Simulation summary

| formula | space group | case | functional | remark | result |
|---|---|---|---|---|---|
| InAl$_3$P$_2$SbAs | Cm | - | HSE06 hybrid DFT | - | energy of formation -0.47 eV per atom |
| Ag4TeS7 | P1 | - | DFT (PBEsol) | without LO-TO splitting | top optical phonon 428 cm⁻¹ |
| MnAl2 | P4/mmm | on the lattice of MnGa2 | HSE06 hybrid DFT | doubtful | lowest optical phonon at the zone centre (negative if imaginary) 146.8 cm⁻¹ |
| KCaI2Br | Cmcm | - | optB88-vdW | doubtful: it includes the strain energy of another functional's geometry | energy of formation -2.08 eV per atom |
| Al3B2As5 | R3m | -2.4% biaxial strain in the (10-10) plane | HSE06 hybrid DFT | - | volume 18.5 Å³ per atom |
| rucklidgeite (PbBi2Te4) | R-3m | - | rVV10 | - | lowest optical phonon at the zone centre (negative if imaginary) 28.78 cm⁻¹ |
| Ag$_4$CaBi$_2$ | R$\bar{3}$m | - | HSE06 hybrid DFT | - | density of states within about 0.2 eV of the Fermi level 0.128 states/eV per atom |
| AlBAsSb | R3m | at 4 gigapascals | HSEsol | - | calculated band gap 0.00 eV |